When hexagonal BrPr (space group P6₃/mmc, #194) is calculated with r²SCAN+rVV10, the heat of formation is -1.40 eV/atom. When MgPdCl5 (space group P-1) is calculated with r²SCAN+rVV10, the heat of formation is -1.30 eV/atom.